{"formula": "Cs2Y2NpS6", "sg": "C2/m", "xc": "r2SCAN+rVV10", "per-atom electron population of the occupied Cs(5p) states": 6.0, "centroid of the occupied Cs 5p PDOS (E_VBM = 0) [eV]": -8.11, "per-atom electron population of the occupied Y(4d) states": 1.7, "per-atom electron population of the occupied Np(6d) states": 2.3, "per-atom electron population of the occupied Np(5f) states": 3.9, "centroid of the occupied Np 5f PDOS (E_VBM = 0) [eV]": -0.53}
{"formula": "IrAg3Br2F6", "sg": "C2/m", "xc": "r2SCAN meta-GGA", "per-atom electron population of the occupied F(2p) states": 5.5, "centroid of the occupied F 2p PDOS (E_VBM = 0) [eV]": -4.89}
{"formula": "Zn5Ni", "sg": "P-62m", "xc": "r2SCAN meta-GGA", "per-atom electron population of the occupied Ni(3d) states": 9.1, "E_F-referenced center of mass of the occupied Ni 3d partial DOS [eV]": -1.65, "per-atom electron population of the occupied Zn(3d) states": 10, "E_F-referenced center of mass of the occupied Zn 3d partial DOS [eV]": -7.82}
{"formula": "Cu8Mg3Y", "sg": "R3m", "xc": "r2SCAN meta-GGA", "per-atom electron population of the occupied Y(4d) states": 2.7, "E_F-referenced center of mass of the occupied Y 4d partial DOS [eV]": -2.54, "per-atom electron population of the occupied Cu(3d) states": 9.8, "E_F-referenced center of mass of the occupied Cu 3d partial DOS [eV]": -3.19}
{"formula": "IrNi5Ge2", "sg": "Pbam", "xc": "r2SCAN meta-GGA", "per-atom electron population of the occupied Ni(3d) states": 8.8, "E_F-referenced center of mass of the occupied Ni 3d partial DOS [eV]": -2.06, "per-atom electron population of the occupied Ir(5d) states": 8.1, "E_F-referenced center of mass of the occupied Ir 5d partial DOS [eV]": -3.41, "per-atom electron population of the occupied Ge(4s) states": 1.5, "E_F-referenced center of mass of the occupied Ge 4s partial DOS [eV]": -9.84}
{"formula": "Hf4PdAg", "sg": "P4/mmm", "xc": "r2SCAN meta-GGA", "per-atom electron population of the occupied Hf(5d) states": 3.0, "E_F-referenced center of mass of the occupied Hf 5d partial DOS [eV]": -1.77, "per-atom electron population of the occupied Pd(4d) states": 9.2, "E_F-referenced center of mass of the occupied Pd 4d partial DOS [eV]": -3.90, "per-atom electron population of the occupied Ag(4d) states": 9.7, "E_F-referenced center of mass of the occupied Ag 4d partial DOS [eV]": -5.42}
{"formula": "GaGeI", "sg": "Cmcm", "xc": "r2SCAN+rVV10", "per-atom electron population of the occupied Ga(4s) states": 1.2, "centroid of the occupied Ga 4s PDOS (E_VBM = 0) [eV]": -7.10, "per-atom electron population of the occupied Ga(4p) states": 1.8, "per-atom electron population of the occupied Ge(4s) states": 1.3, "centroid of the occupied Ge 4s PDOS (E_VBM = 0) [eV]": -9.20, "per-atom electron population of the occupied Ge(4p) states": 2.8}
{"formula": "Pd2Ca5Si", "sg": "I4/mcm", "xc": "r2SCAN meta-GGA", "per-atom electron population of the occupied Pd(4d) states": 9.7, "E_F-referenced center of mass of the occupied Pd 4d partial DOS [eV]": -3.07, "per-atom electron population of the occupied Si(3p) states": 4.2, "E_F-referenced center of mass of the occupied Si 3p partial DOS [eV]": -1.64}
{"formula": "C4H22Cl3O10Pr", "sg": "P-1", "xc": "r2SCAN+rVV10", "per-atom electron population of the occupied O(2p) states": 4.9, "centroid of the occupied O 2p PDOS (E_VBM = 0) [eV]": -3.87, "per-atom electron population of the occupied Cl(3p) states": 5.6, "centroid of the occupied Cl 3p PDOS (E_VBM = 0) [eV]": -0.80}
{"formula": "ZnAu2MgSr", "sg": "I-4m2", "xc": "r2SCAN meta-GGA", "per-atom electron population of the occupied Au(5d) states": 9.8, "E_F-referenced center of mass of the occupied Au 5d partial DOS [eV]": -4.94, "per-atom electron population of the occupied Zn(3d) states": 10, "E_F-referenced center of mass of the occupied Zn 3d partial DOS [eV]": -7.50}
{"formula": "RbLiSnTe2", "sg": "C2/m", "xc": "r2SCAN+rVV10", "per-atom electron population of the occupied Rb(4p) states": 6.0, "centroid of the occupied Rb 4p PDOS (E_VBM = 0) [eV]": -11.51, "per-atom electron population of the occupied Sn(5s) states": 1.7, "centroid of the occupied Sn 5s PDOS (E_VBM = 0) [eV]": -6.14, "per-atom electron population of the occupied Sn(5p) states": 2.2, "per-atom electron population of the occupied Te(5s) states": 1.8}
{"formula": "Ni6CaSi4", "sg": "P-6m2", "xc": "r2SCAN meta-GGA", "per-atom electron population of the occupied Ni(3d) states": 8.9, "E_F-referenced center of mass of the occupied Ni 3d partial DOS [eV]": -2.55, "per-atom electron population of the occupied Si(3p) states": 3.1, "E_F-referenced center of mass of the occupied Si 3p partial DOS [eV]": -4.35}
{"formula": "LaSrBa2Se4", "sg": "P2/m", "xc": "r2SCAN+rVV10", "per-atom electron population of the occupied Ba(5p) states": 6.0, "E_F-referenced center of mass of the occupied Ba 5p partial DOS [eV]": -14.46, "per-atom electron population of the occupied La(5d) states": 2.0, "per-atom electron population of the occupied La(4f) states": 0.2, "E_F-referenced center of mass of the occupied La 4f partial DOS [eV]": -3.18, "per-atom electron population of the occupied Se(4p) states": 5.2}
{"formula": "UHg2RbCl6", "sg": "P-3m1", "xc": "r2SCAN+rVV10", "per-atom electron population of the occupied Rb(4p) states": 6.0, "centroid of the occupied Rb 4p PDOS (E_VBM = 0) [eV]": -9.65, "per-atom electron population of the occupied Hg(5d) states": 10, "centroid of the occupied Hg 5d PDOS (E_VBM = 0) [eV]": -4.02, "per-atom electron population of the occupied U(6d) states": 2.5, "per-atom electron population of the occupied U(5f) states": 2.7}
{"formula": "LaAlO3", "sg": "P-1", "xc": "r2SCAN meta-GGA", "per-atom electron population of the occupied La(5d) states": 1.1, "centroid of the occupied La 5d PDOS (E_VBM = 0) [eV]": -2.09, "per-atom electron population of the occupied La(4f) states": 0.2, "centroid of the occupied La 4f PDOS (E_VBM = 0) [eV]": -1.16, "per-atom electron population of the occupied Al(3p) states": 0.7, "centroid of the occupied Al 3p PDOS (E_VBM = 0) [eV]": -2.71}
{"formula": "AuY3C2", "sg": "P63/mmc", "xc": "r2SCAN meta-GGA", "per-atom electron population of the occupied Y(4d) states": 1.9, "per-atom electron population of the occupied Au(5d) states": 9.7, "E_F-referenced center of mass of the occupied Au 5d partial DOS [eV]": -4.66, "per-atom electron population of the occupied C(2p) states": 3.4, "E_F-referenced center of mass of the occupied C 2p partial DOS [eV]": -1.00}